Simulation summary

At the PET-OMAD-S+D3(BJ) (machine-learned potential) level, BeZn3Te4 (I-42m) shows a formation energy of -0.3 eV/atom.